Computed values

According to r2SCAN+rVV10, CdMn2O8 (P-3m1) has a ρ_calc of 3.94 g/cm^3, an energy relative to competing phases of 236 meV/atom and an atomization energy per atom of 4.01 eV atom⁻¹.

According to r2SCAN meta-GGA, BiBO3 (Pna21) has a heat of formation of -1.88 eV atom⁻¹.

At the GW (G₀W₀@r2SCAN) level, Cs2KScBr6 (I4/m, No. 87) shows a calculated energy gap of 6.48 eV.

At the r2SCAN meta-GGA level, berlinite (aluminium phosphate) shows a heat of formation of -2.86 eV atom⁻¹. When it is measured, the formation enthalpy is -2.995 eV/atom (hexagonal, 298.15 K).

At the DD-r2SCANH with spin-orbit coupling level, RbTaF6 (rubidium hexafluorotantalate) (R-3, No. 148) shows an Eg^dir − Eg (DD-r2SCANH) of 0.02 eV.

According to r2SCAN meta-GGA, half-Heusler TiPdGe has a total magnetic moment per atom of 0.00 μB per atom.

According to r2SCAN meta-GGA, Rh5Ga2Ge (Pbam, No. 55) has a heat of formation of -0.57 eV atom⁻¹.

At the r2SCAN meta-GGA level, SrReO3 (Pnma) shows a heat of formation of -2.31 eV atom⁻¹.

According to r2SCAN+U, LiFeCrF6 (P42nm, No. 102) has a calculated energy gap of 2.42 eV.

At the r2SCAN meta-GGA level, Mn3Au11 (C2/m, No. 12) shows a total magnetic moment per atom of 0.00 μB per atom.

According to r2SCAN+D3, La2RhI2 (R-3m, No. 166) has a volume per atom of 34.6 Å^3/atom.

At the r2SCAN+D4 level, LuCuSe2 (P-4n2) shows a volume per atom of 21.8 Å^3/atom.